DFT results

[DFT (PBEsol)] Ca3Ga5 [P21/m], silicon atom occupying a gallium lattice site (site 1 of 3), 1 of 20 replaced: substitution energy E_sub = 0.0 eV
[hybrid DFT (HSE06)] Zr4GaSi [I422]: E_form = -0.7 eV per atom
[DFT (r2SCAN)] CdHgSSe [Cm]: average distance from Hg to its 4 nearest neighbors = 2.624 Å, average distance from Cd to its 4 nearest neighbors = 2.607 Å
[DFT (r2SCAN)] Y5Au2Sb [I4/mcm], indium atom occupying a gold lattice site, 1 of 8 replaced: unit cell dimension a = 8.132 Å, length of lattice vector c = 13.00 Å, mean dopant-site bond length (CN = 9) = 3.132 Å, relative change in mean atomic volume = 1.043 %
[PET-OMAD-S (machine-learned potential)] In2Al4N3P3 [P1], Sn substituting for In (site 1 of 2), 1 in 4: substitution energy E_sub = 0.2 eV
[HSEsol] MnFe5Co6 [C2/m]: electronic DOS in a window of about ±0.4 eV centered on the Fermi energy = 0.123 states/eV per atom, spin polarization near the Fermi level = 83.87 %, maximum local spin moment = 3.580 μB
[DFT (r2SCAN)] CaAg2GeS4 [I222]: hole effective mass (harmonic mean over directions) = 0.408 m0
[DFT (PBEsol)] MnCoPtGa, (110) film, ca. 8 Å thick, outermost cobalt exchanged for iridium: vacuum work function = 5.0 eV
[DFT-LDA] SrFeN2 [P21/c], (0 0 1) face, 12.3-Å-thick slab (remark: doubtful: it includes the strain energy of another functional's geometry): surface energy γ = 1.3 J m-2
[SCAN] RbAgO2 [Cmcm]: volume = 21 Å³ per atom
[DFT (r2SCAN)] Pt3Ag [C2/m], neutral oxygen interstitial defect, cell size N_atoms = 36: maximum change in position of a host atom = 0.444 Å
[DFT (r2SCAN)] La2Zn6Ge3 [P-62m], aluminum atom occupying a zinc lattice site (7-fold site), 1 of 18 replaced: electronic DOS in a window of about ±0.4 eV centered on the Fermi energy = 0.204 states/eV per atom
[DFT (r2SCAN)] LuNbN2 [P63/mmc], neutral lutetium vacancy, cell size N_atoms = 32: average outward breathing displacement of the defect's nearest neighbours = 0.092 Å, maximum change in position of a host atom = 0.098 Å
[DD-r²SCANH] MgVO3 [Cmcm] (remark: doubtful): calculated largest energy gap near the Fermi level = 5.560 eV
[DFT (r2SCAN)] CaHfNi2 [P4/mmm], cadmium atom occupying a calcium lattice site, x_Cd = 25%: unit cell dimension a = 3.202 Å, length of lattice vector c = 6.723 Å, mean dopant-site bond length (CN = 14) = 3.118 Å, relative change in mean atomic volume = -3.470 %
[DFT (r2SCAN)] Si2C [I41/amd], (1 1 0) face, 8.0-Å-thick slab: average distance from each atom to its closest neighbor = 1.851 Å, vertical distance between the film's topmost and bottommost nuclei = 6.498 Å, separation of the closest pair of atoms = 1.720 Å
[hybrid DFT (HSE06)] Hf2Zr4Nb2CN7 [C2/m], middle pair (remark: doubtful: it includes the strain energy of another functional's geometry): energy change ΔE on forming the pair from isolated defects = 0.097 eV
[DFT (PBEsol)] LiCaBi [Pnma], (0 0 1) face, 12.6-Å-thick slab: EA = 2.2 eV
[DFT (PBEsol)] MoSi2-type Au2Al [I4/mmm]: electronic DOS in a window of about ±0.2 eV centered on the Fermi energy = 0.238 states/eV per atom, average electron speed at the Fermi level = 11.50 10⁵ m/s
[hybrid DFT (HSE06)] YTaAl [P4/nmm], (1 0 0) face, 10.1-Å-thick slab: calculated E_g = 0.0 eV
[rev-vdW-DF2] In3Te4 [C2/m]: volume = 31 Å³ per atom
[hybrid DFT (HSE06)] BaMg2PtAu [Fmm2]: electronic DOS in a window of about ±0.4 eV centered on the Fermi energy = 0.361 states/eV per atom
[MS0] Cs3TaS2Se2 [Fmm2] (remark: doubtful): hole effective mass (harmonic mean over directions) = 2.221 m0
[PET-MAD-S 1.6 (machine-learned potential)] LaRhNP [P4/nmm] (remark: without LO-TO splitting): highest phonon wavenumber at q = 0 (without LO–TO splitting) = 794 cm^-1